{"formula": "TaCs3Sb8(021)", "sg": "C2", "xc": "r²SCAN+rVV10", "remark": "perhaps lowered by a distortion", "surface energy σ [J/m²]": 0.20}
{"formula": "CsAu2Zn2", "sg": "I4/mmm", "case": "(103) surface", "xc": "DFT-r2SCAN", "remark": "perhaps lowered by a distortion", "surface energy σ [J/m²]": 0.32}
{"formula": "Hg4Sn23", "sg": "I-43m", "case": "(100) surface", "xc": "r²SCAN+rVV10", "surface energy σ [J/m²]": 0.70}
{"formula": "Zn5CrSn5N12", "sg": "Pc", "case": "(100) surface, no spin", "xc": "DFT-r2SCAN", "remark": "may be polar", "surface energy σ [J/m²]": 1.34}
{"formula": "Ga3GeO6", "sg": "Ia-3", "case": "(321) surface", "xc": "DFT-r2SCAN", "remark": "perhaps lowered by a distortion", "surface energy σ [J/m²]": 0.10}
{"formula": "WErB4(010)", "sg": "Pbam", "xc": "DFT-r2SCAN", "surface energy σ [J/m²]": 2.86}
{"formula": "ReMo2W(210)", "sg": "Fm-3m", "xc": "DFT-r2SCAN", "surface energy σ [J/m²]": 3.49}
{"formula": "PdTl2As2Se5(001)", "sg": "C2/c", "xc": "r²SCAN+rVV10", "surface energy σ [J/m²]": 0.28}
{"formula": "Mg3GeBr3(211)", "sg": "Pm-3m", "xc": "DFT-PBEsol", "surface energy σ [J/m²]": 0.19}
{"formula": "MoBe3N4(110)", "sg": "Pmn2_1", "xc": "DFT-r2SCAN", "surface energy σ [J/m²]": 1.06}
{"formula": "InCu2Sc2(211)", "sg": "P4/mbm", "xc": "DFT-r2SCAN", "surface energy σ [J/m²]": 1.44}
{"formula": "Dy3PbC", "sg": "Pm-3m", "case": "(100) surface", "xc": "DFT-r2SCAN", "surface energy σ [J/m²]": 1.03}
{"formula": "Be4PdLi(111)", "sg": "F-43m", "xc": "DFT-r2SCAN", "surface energy σ [J/m²]": 1.84}
{"formula": "CsTaB2O6(0001)", "sg": "R-3m", "xc": "DFT-r2SCAN", "remark": "may be polar", "surface energy σ [J/m²]": 0.93}
{"formula": "SnInThSb(001)", "sg": "P2_1/m", "xc": "DFT-r2SCAN", "surface energy σ [J/m²]": 0.50}
{"formula": "Ba2AuP", "sg": "Fm-3m", "case": "(110) surface", "xc": "r²SCAN+rVV10", "surface energy σ [J/m²]": 0.70}
{"formula": "PbLi2SiTe4(100)", "sg": "I-42m", "xc": "r²SCAN+rVV10", "surface energy σ [J/m²]": 0.35}
{"formula": "GeSiB7As7", "sg": "Pmm2", "case": "(001) surface", "xc": "DFT-r2SCAN", "remark": "may be polar", "surface energy σ [J/m²]": 1.20}
{"formula": "SnZn2BeP2Te2(113)", "sg": "P-4m2", "xc": "r²SCAN+rVV10", "surface energy σ [J/m²]": 0.76}
{"formula": "Bi4La3Li3(110)", "sg": "I-43d", "xc": "DFT-r2SCAN", "surface energy σ [J/m²]": 0.54}
{"formula": "Ti4Sc10N15(101)", "sg": "C2/m", "xc": "DFT-r2SCAN", "surface energy σ [J/m²]": 1.22}
{"formula": "Al5InSb6(113)", "sg": "Cm", "xc": "r²SCAN+rVV10", "surface energy σ [J/m²]": 0.67}
{"formula": "Mo2Nb4C5(131)", "sg": "C2/m", "xc": "DFT-r2SCAN", "surface energy σ [J/m²]": 1.58}
{"formula": "Ti2AlNi4Li5O12(13-3)", "sg": "C2", "xc": "DFT-r2SCAN", "surface energy σ [J/m²]": 0.99}
{"formula": "GeO2 (germanium oxide)", "sg": "I4/m", "case": "(120) surface", "xc": "DFT-r2SCAN", "surface energy σ [J/m²]": 0.95}
{"formula": "ZrZnAs2", "sg": "P3m1", "case": "(01-13) surface", "xc": "DFT-r2SCAN", "surface energy σ [J/m²]": 0.71}
{"formula": "ScMo2C2H(130)", "sg": "Immm", "xc": "DFT-PBEsol", "surface energy σ [J/m²]": 1.77}
{"formula": "TeO (tellurium(II) oxide)", "sg": "P4_2/mmc", "case": "(100) surface", "xc": "DFT-r2SCAN", "remark": "perhaps lowered by a distortion", "surface energy σ [J/m²]": 0.00}
{"formula": "Li3TaO4 (trilithium tantalate)", "sg": "C2/m", "case": "(110) surface", "xc": "DFT-PBEsol", "surface energy σ [J/m²]": 0.77}
{"formula": "K2PdC2", "sg": "P-3m1", "case": "(21-30) surface", "xc": "DFT-r2SCAN", "surface energy σ [J/m²]": 0.37}
{"formula": "MoNb4Ti2Hf(512)", "sg": "C2/m", "xc": "DFT-r2SCAN", "surface energy σ [J/m²]": 2.16}
{"formula": "AlGd2SbO7(010)", "sg": "Imma", "xc": "DFT-r2SCAN", "surface energy σ [J/m²]": 1.77}